Computed values

| Crystal | System | Theory | Remark | Log10 of the net rate per site in s⁻¹, ignoring competing reactions (250 °C) | Log10 of the net rate per site in s⁻¹, ignoring competing reactions (400 °C) | Log10 of the net rate per site in s⁻¹, ignoring competing reactions (550 °C) |
|---|---|---|---|---|---|---|
| methylated a-SiO₂ slab modeling SiOCH, bearing 2.8 Si-CH₃ groups and 1.4 OH groups per nm² | reaction O-[C3H9Si]* + TiBr4 → O-TiBr3* + [C3H9Si]Br at a full inhibitor layer of (dimethylamino)trimethylsilane (bound by SiMe3(NMe2) + H* → SiC3H9* + C2H7N; 0.7 per nm²), surface cell area 1.45 nm², p = 10 Pa | transition-state theory on optB88-vdW//r2SCAN+rVV10 | not checked against measurements; one patch of a glass that a learned potential made; the slab may have a lower form; with estimated vibrations | -12.0 | -9.4 | -7.6 |